Simulation summary

We ran r2SCAN on ScNi2Cu3 intermetallic (space group P6/mmm, hexagonal) and found that its formation energy from the elements is -0.20 eV atom⁻¹.
We ran r2SCAN on the potassium silver fluoride K3Ag2F7 (space group Ccce, orthorhombic) and found that its formation energy from the elements is -2.18 eV atom⁻¹.
When the cesium rubidium lithium antimonide CsRbLi4Sb2 (space group Pmm2, orthorhombic) is calculated with r2SCAN+rVV10, the formation energy from the elements is -0.69 eV atom⁻¹.
When the manganese titanium telluride Mn2TiTe4 (space group C2/m, monoclinic) is calculated with r2SCAN, the formation energy from the elements is -0.63 eV atom⁻¹.
When Na2Rb2TeSe (space group P4mm, tetragonal) is calculated with r2SCAN+rVV10, the formation energy from the elements is -1.25 eV atom⁻¹.
When Ag5Au4Ga (space group P-1) is calculated with r2SCAN, the formation energy from the elements is -0.07 eV atom⁻¹.
We ran r2SCAN on the scandium zinc nitride Sc3Zn3N (space group Fd-3m, cubic) and found that its formation energy from the elements is -0.92 eV atom⁻¹.
We ran r2SCAN on HfSr3Ge2O9 (space group P-3m1, trigonal) and found that its formation energy from the elements is -2.86 eV atom⁻¹.
We ran r2SCAN+rVV10 on ZrAs2Se (space group P4mm, tetragonal) and found that its formation energy from the elements is -0.85 eV atom⁻¹.
We ran r2SCAN on Th3P4-type Gd3S4 and found that its formation energy from the elements is -2.28 eV atom⁻¹.
We ran r2SCAN+rVV10 on Ba8Sb5Te (space group I-4, tetragonal) and found that its formation energy from the elements is -1.43 eV atom⁻¹.
We ran r2SCAN on Sc4RuGa3 (space group P4/mmm) and found that its formation energy from the elements is -0.69 eV atom⁻¹.
We ran r2SCAN on the francium gadolinium fluoride FrGd2F7 (space group Cmmm, orthorhombic) and found that its formation energy from the elements is -4.09 eV atom⁻¹.
We ran r2SCAN+rVV10 on the manganese niobium selenide Mn2NbSe6 (space group C2/m, monoclinic) and found that its formation energy from the elements is -0.75 eV atom⁻¹.
When the zirconium tin antimonide Zr4SnSb7 (space group Pm, monoclinic) is calculated with r2SCAN, the formation energy from the elements is -0.62 eV atom⁻¹.
We ran r2SCAN on Ca5Cu2Ag intermetallic (space group I4/mcm, tetragonal) and found that its formation energy from the elements is -0.15 eV atom⁻¹.